{"compound": "RuAsO₄", "space_group": "I4₁md", "method": "HISS", "atomic volume [Å^3/atom]": 9.7}
{"compound": "Ti₂Pd₂LiAg intermetallic", "space_group": "Amm2", "method": "r²SCAN+D3(BJ)-ATM", "atomic volume [Å^3/atom]": 15.4}
{"compound": "aluminum boride AlB", "space_group": "R3̄m", "method": "DFT-HSE06", "atomic volume [Å^3/atom]": 10.6}
{"compound": "HfTaCN", "space_group": "Pmma", "method": "OFR2", "atomic volume [Å^3/atom]": 11.3}
{"compound": "niobium ruthenium phosphide NbRuP", "space_group": "F4̄3m", "method": "DFT-PBEsol", "atomic volume [Å^3/atom]": 16.1}
{"compound": "ScZrRuCo intermetallic", "space_group": "P4mm", "method": "BEEF-vdW", "atomic volume [Å^3/atom]": 16.5}
{"compound": "BaCa₂Mg intermetallic", "space_group": "P4/mmm", "method": "r²SCAN+SOC", "atomic volume [Å^3/atom]": 42.6}
{"compound": "lutetium indium nitride LuInN₂", "space_group": "I4₁/amd", "method": "PET-OMAD-S (machine-learned potential)", "atomic volume [Å^3/atom]": 12.7}
{"compound": "Ti₂CSi MAX phase", "system": "(0001) plane strained biaxially by +1%", "method": "SCAN", "atomic volume [Å^3/atom]": 13.0}
{"compound": "ordered Ba₂Sn₀.₅Si₀.₅S₄", "space_group": "Pm", "method": "r²SCAN+SOC", "atomic volume [Å^3/atom]": 28.7}
{"compound": "AuCuCoSn", "space_group": "P3m1", "system": "at 15 GPa", "method": "DFT-r2SCAN", "atomic volume [Å^3/atom]": 15.3}
{"compound": "cobalt germanide Co₇Ge", "space_group": "Fm3̄m", "method": "MACE-MPA-0 (machine-learned potential)", "atomic volume [Å^3/atom]": 11.1}